First-principles data

Calculations on Asᵢ× in Bi₄As₃ in #166 (28-atom cell) with HISS yield a D(E) averaged from about 0.4 eV below to about 0.4 eV above EF of 0.436 states/eV per atom.